DFT results

At the PBEsol on r2SCAN+rVV10 geometries level, Sc substituting for Ga paired with O substituting for N at the 180° domain wall on (21-30) in wurtzite GaN (an IDB* with a kink every 2½ cells, whose step moves those kinks, charge +1, defect at (0.333, 0.667, 0) and (0.333, 0.667, -0.5) of the non-polar parent's cell, one defect per 87 Å² of wall) (remark: not checked against measurements) shows a barrier for the same area of wall without the defect of 1.095 eV.
According to PBEsol on r2SCAN+rVV10 geometries, N_O at the 180° domain wall on (010) in polar orthorhombic Hf0.5Zr0.5O2 (space group Pca2_1) (with the tetragonal pattern reversed and the polar layers in register, which is locally Pbca, cations ordered in planes that alternate along c, charge -1, defect at (0.25, 0.75, 0.25) of the non-polar parent's cell, 3-fold O site, one defect per 53 Å² of wall, wall moving with oxygen crossing the cation plane) (remark: not checked against measurements) has a barrier for the same area of wall without the defect of 0.729 eV.
At the r2SCAN on r2SCAN+rVV10 geometries level, an interstitial O at the 180° domain wall on (010) in polar orthorhombic (Pca21) HfO2 (with the tetragonal pattern reversed and the polar layers in register, which is locally Pbca, charge -2, defect at (0, 0, 0.5) of the non-polar parent's cell, one defect per 53 Å² of wall, wall moving with oxygen crossing the cation plane) (remark: not checked against measurements) shows a barrier for the same area of wall without the defect of 0.856 eV.
At the r2SCAN+rVV10 level, an Al_Hf + V_O complex at the (110)-plane 180° domain wall in Pca2₁ orthorhombic HfO2 (with the tetragonal pattern reversed and the polar layers in register, charge +1, defect at (0, 0, 0) and (0.25, -0.25, 0.25) of the non-polar parent's cell, 3-fold O site, one defect per 73 Å² of wall, wall moving with oxygen crossing the cation plane) (remark: not checked against measurements; depends on the cell's width) shows a barrier for the same area of wall without the defect of 0.264 eV.
According to HSE06 on r2SCAN+rVV10 geometries, Al substituting for Zn at the 180° domain wall on (10-10) in wurtzite ZnO (the zigzag inversion boundary IDB*, charge +1, one defect per 201 Å² of wall, wall moving held flat) (remark: not checked against measurements) has a barrier for the same area of wall without the defect of 2.872 eV.
According to LDA on r2SCAN+rVV10 geometries, a protonic defect bonded to O at the (010) 180° domain wall of ferroelectric orthorhombic HfO2 (space group Pca2₁) (with the tetragonal pattern reversed and the polar layers in register, which is locally Pbca, charge +1, defect at (0.25, 0.75, 0.25) of the non-polar parent's cell, 3-fold O site, one defect per 53 Å² of wall, wall moving with oxygen staying in its cation tetrahedron) (remark: not checked against measurements) has a barrier for the same area of wall without the defect of 1.975 eV.
At the HSE06 on r2SCAN+rVV10 geometries level, a vacancy of Zn at the 180° domain wall on (21-30) in wurtzite ZnO (an IDB* with a kink every 2½ cells, whose step moves those kinks, charge -2, one defect per 89 Å² of wall) (remark: not checked against measurements) shows a barrier for the same area of wall without the defect of 0.486 eV.
At the r2SCAN+rVV10 level, an Si_Hf + V_O complex at the (010)-plane 180° domain wall in Pca2₁ orthorhombic Hf0.5Zr0.5O2 (with the tetragonal pattern kept and the polar layers in register, cations ordered in planes that alternate along c, charge 0, defect at (0, 0, 0) and (0.25, -0.25, 0.25) of the non-polar parent's cell, 3-fold O site, one defect per 53 Å² of wall, wall moving with oxygen staying in its cation tetrahedron) (remark: not checked against measurements) shows a barrier for the same area of wall without the defect of 0.141 eV.
At the HSE06 on r2SCAN+rVV10 geometries level, fluorine on the oxygen sublattice at the 180-degree (11-20) domain wall in R3c-phase LiNbO3 (the Y wall, charge +1, defect at (0.25, 0.625, 0.875) of the non-polar parent's rhombohedral cell, one defect per 82 Å² of wall) (remark: not checked against measurements) shows a barrier for the same area of wall without the defect of 0.219 eV.
At the LDA on r2SCAN+rVV10 geometries level, W_Hf at the 180° domain wall on (010) in polar orthorhombic HfO2 (space group Pca2_1) (with the tetragonal pattern kept and the polar layers in register, charge +2, defect at (0, 0, 0) of the non-polar parent's cell, one defect per 53 Å² of wall, wall moving with oxygen staying in its cation tetrahedron) (remark: not checked against measurements) shows a barrier for the same area of wall without the defect of 0.191 eV.
According to LDA on r2SCAN+rVV10 geometries, Sc substituting for Al paired with O substituting for N at the 180° domain wall on (10-10) in wurtzite AlN (the zigzag inversion boundary IDB*, charge +1, defect at (0.333, 0.667, 0) and (0.333, 0.667, -0.5) of the non-polar parent's cell, one defect per 93 Å² of wall, wall moving held flat) (remark: not checked against measurements) has a barrier for the same area of wall without the defect of 2.976 eV.
According to LDA on r2SCAN+rVV10 geometries, neodymium on the lithium sublattice at the 180-degree (11-20) domain wall in R3c-phase LiNbO3 (the Y wall, charge +2, defect at (0.25, 0.25, 0.25) of the non-polar parent's rhombohedral cell, one defect per 82 Å² of wall) (remark: not checked against measurements) has a barrier for the same area of wall without the defect of 0.141 eV.
According to r2SCAN on r2SCAN+rVV10 geometries, Zn substituting for Al at the 180° domain wall on (21-30) in wurtzite AlN (an IDB* with a kink every 2½ cells, whose step moves those kinks, charge -1, one defect per 82 Å² of wall) (remark: not checked against measurements) has a barrier for the same area of wall without the defect of 1.027 eV.
At the LDA on r2SCAN+rVV10 geometries level, Y in place of Zr at the 180° domain wall on (100) in polar orthorhombic (Pca21) ZrO2 (with the tetragonal pattern kept and the polar layers in register, charge -1, defect at (0, 0, 0) of the non-polar parent's cell, one defect per 51 Å² of wall, wall moving with oxygen staying in its cation tetrahedron) (remark: not checked against measurements; depends on the cell's width) shows a barrier for the same area of wall without the defect of 0.186 eV.
According to r2SCAN+rVV10, Hf substituting for Al at the 180° domain wall on (11-20) in wurtzite AlN (the armchair inversion boundary, charge +1, one defect per 107 Å² of wall, wall moving held flat) (remark: not checked against measurements) has a barrier for the same area of wall without the defect of 2.042 eV.
According to r2SCAN on r2SCAN+rVV10 geometries, a vacancy of O at the 180° domain wall on (100) in polar orthorhombic (Pca21) Hf0.5Zr0.5O2 (with the tetragonal pattern reversed and the polar layers in register, cations ordered in planes that alternate along c, charge +2, defect at (0.25, 0.75, 0.25) of the non-polar parent's cell, 3-fold O site, one defect per 51 Å² of wall, wall moving with oxygen crossing the cation plane) (remark: not checked against measurements) has a barrier for the same area of wall without the defect of 0.105 eV.
At the HSE06 on r2SCAN+rVV10 geometries level, Nb_Ti at the 180° (100) domain wall in tetragonal PbTiO3 (with a and b clamped to SrTiO3, charge +1, defect at (0.5, 0.5, 0.5) of the non-polar parent's cell, one defect per 145 Å² of wall, wall moving held flat) (remark: not checked against measurements; may not be converged with the cell's length) shows a barrier for the same area of wall without the defect of 0.934 eV.
At the HSE06 on r2SCAN+rVV10 geometries level, W_Hf at the 180° domain wall on (010) in polar orthorhombic Hf0.5Zr0.5O2 (space group Pca2_1) (with the tetragonal pattern reversed and the polar layers in register, which is locally Pbca, cations ordered in planes that alternate along c, charge +2, defect at (0, 0, 0) of the non-polar parent's cell, one defect per 53 Å² of wall, wall moving with oxygen crossing the cation plane) (remark: not checked against measurements) shows a barrier for the same area of wall without the defect of 0.849 eV.
According to PBEsol on r2SCAN+rVV10 geometries, a vacant N site at the (10-10)-oriented 180° domain wall in w-AlN (the zigzag inversion boundary IDB*, charge +3, one defect per 185 Å² of wall, wall moving held flat) (remark: not checked against measurements) has a barrier for the same area of wall without the defect of 5.594 eV.
At the LDA on r2SCAN+rVV10 geometries level, Ce_Hf at the 180° domain wall on (100) in polar orthorhombic Hf0.5Zr0.5O2 (space group Pca2_1) (with the tetragonal pattern reversed and the polar layers in register, cations ordered in planes that alternate along c, charge 0, defect at (0, 0, 0) of the non-polar parent's cell, one defect per 51 Å² of wall, wall moving with oxygen crossing the cation plane) (remark: not checked against measurements) shows a barrier for the same area of wall without the defect of 0.138 eV.
At the PBEsol on r2SCAN+rVV10 geometries level, an Y_Hf + V_O complex at the (010)-plane 180° domain wall in Pca2₁ orthorhombic HfO2 (with the tetragonal pattern reversed and the polar layers in register, which is locally Pbca, charge +1, defect at (0, 0, 0) and (0.25, -0.25, 0.25) of the non-polar parent's cell, 3-fold O site, one defect per 53 Å² of wall, wall moving with oxygen staying in its cation tetrahedron) (remark: not checked against measurements) shows a barrier for the same area of wall without the defect of 1.937 eV.
According to r2SCAN+rVV10, an La_Hf + V_O complex at the (010)-plane 180° domain wall in Pca2₁ orthorhombic HfO2 (with the tetragonal pattern kept and the polar layers in register, charge +1, defect at (0, 0, 0) and (0.25, -0.25, -0.25) of the non-polar parent's cell, 3-fold O site, one defect per 53 Å² of wall, wall moving with oxygen staying in its cation tetrahedron) (remark: not checked against measurements) has a barrier for the same area of wall without the defect of 0.264 eV.
According to LDA on r2SCAN+rVV10 geometries, an Al_Hf + V_O complex at the (010)-plane 180° domain wall in Pca2₁ orthorhombic Hf0.5Zr0.5O2 (with the tetragonal pattern kept and the polar layers in register, cations ordered in planes that alternate along c, charge +1, defect at (0, 0, 0) and (0.25, -0.25, -0.25) of the non-polar parent's cell, 3-fold O site, one defect per 53 Å² of wall, wall moving with oxygen staying in its cation tetrahedron) (remark: not checked against measurements) has a barrier for the same area of wall without the defect of 0.080 eV.
At the LDA on r2SCAN+rVV10 geometries level, the Ti-site Mn dopant–oxygen vacancy complex at the 180° (100) domain wall in tetragonal PbTiO3 (with a and b clamped to SrTiO3, charge 0, defect at (0.5, 0.5, 0.5) and (0.5, 0.5, 0) of the non-polar parent's cell, one defect per 65 Å² of wall, wall moving held flat) (remark: not checked against measurements; may not be converged with the cell's length) shows a barrier for the same area of wall without the defect of 0.360 eV.
At the r2SCAN on r2SCAN+rVV10 geometries level, La in place of Hf paired with a vacancy of O at the 180° domain wall on (100) in polar orthorhombic (Pca21) Hf0.5Zr0.5O2 (with the tetragonal pattern reversed and the polar layers in register, cations ordered in planes that alternate along c, charge +1, defect at (0, 0, 0) and (-0.25, -0.25, -0.25) of the non-polar parent's cell, 3-fold O site, one defect per 51 Å² of wall, wall moving with oxygen crossing the cation plane) (remark: not checked against measurements) shows a barrier for the same area of wall without the defect of 0.105 eV.
At the PBEsol on r2SCAN+rVV10 geometries level, Ta in place of Ti at the head-to-tail 90° domain wall on (101) in tetragonal PbTiO3 (charge +1, defect at (0.5, 0.5, 0.5) of the non-polar parent's cell, one defect per 89 Å² of wall) (remark: not checked against measurements; a lower bound) shows a barrier for the same area of wall without the defect of 0.047 eV.
At the PBEsol on r2SCAN+rVV10 geometries level, N_O at the 180° domain wall on (010) in polar orthorhombic HfO2 (space group Pca2_1) (with the tetragonal pattern kept and the polar layers in register, at -1% biaxial strain across the polar axis, charge -1, defect at (0.25, 0.75, 0.25) of the non-polar parent's cell, 3-fold O site, one defect per 53 Å² of wall, wall moving with oxygen staying in its cation tetrahedron) (remark: not checked against measurements) shows a barrier for the same area of wall without the defect of 0.182 eV.
At the r2SCAN+rVV10 level, an Gd_Hf + V_O complex at the (010)-plane 180° domain wall in Pca2₁ orthorhombic HfO2 (with the tetragonal pattern reversed and the polar layers in register, which is locally Pbca, charge +1, defect at (0, 0, 0) and (0.25, -0.25, 0.25) of the non-polar parent's cell, 3-fold O site, one defect per 53 Å² of wall, wall moving with oxygen crossing the cation plane) (remark: not checked against measurements) shows a barrier for the same area of wall without the defect of 0.826 eV.
At the r2SCAN on r2SCAN+rVV10 geometries level, Gd in place of Hf paired with a vacancy of O at the 180° domain wall on (010) in polar orthorhombic (Pca21) Hf0.5Zr0.5O2 (with the tetragonal pattern reversed and the polar layers in register, which is locally Pbca, cations ordered in planes that alternate along c, charge +1, defect at (0, 0, 0) and (0.25, -0.25, 0.25) of the non-polar parent's cell, 3-fold O site, one defect per 53 Å² of wall, wall moving with oxygen crossing the cation plane) (remark: not checked against measurements) shows a barrier for the same area of wall without the defect of 0.774 eV.
At the PBEsol on r2SCAN+rVV10 geometries level, a protonic defect bonded to O at the (010) 180° domain wall of ferroelectric orthorhombic Hf0.5Zr0.5O2 (space group Pca2₁) (with the tetragonal pattern kept and the polar layers in register, cations ordered in planes that alternate along c, charge +1, defect at (0.25, 0.75, 0.25) of the non-polar parent's cell, 3-fold O site, one defect per 53 Å² of wall, wall moving with oxygen staying in its cation tetrahedron) (remark: not checked against measurements) shows a barrier for the same area of wall without the defect of 0.127 eV.
According to r2SCAN+rVV10, a (100) 180° domain wall decorated with an oxygen vacancy in tetragonal BaTiO3 (with a and b clamped to SrTiO3, charge +2, defect at (0.5, 0, 0.5) of the non-polar parent's cell, one defect per 65 Å² of wall, wall moving held flat) (remark: not checked against measurements) has a barrier for the same area of wall without the defect of 0.296 eV.
At the r2SCAN+rVV10 level, an Al_Zr + V_O complex at the (100)-plane 180° domain wall in Pca2₁ orthorhombic ZrO2 (with the tetragonal pattern kept and the polar layers in register, charge +1, defect at (0, 0, 0) and (0.25, -0.25, 0.25) of the non-polar parent's cell, 3-fold O site, one defect per 51 Å² of wall, wall moving with oxygen staying in its cation tetrahedron) (remark: not checked against measurements; depends on the cell's width) shows a barrier for the same area of wall without the defect of 0.171 eV.